DFT results

1. Zn4YMg8 in #12, neutral yttrium vacancy, 52 atoms per supercell: DFT (PBEsol) density of states within about 0.4 eV of the Fermi level 0.371 states/eV per atom
2. Pd6BaSi4 in #187, neutral silicon-on-palladium antisite defect (11-fold site), 33 atoms per supercell: optB88-vdW density of states within about 0.4 eV of the Fermi level 0.416 states/eV per atom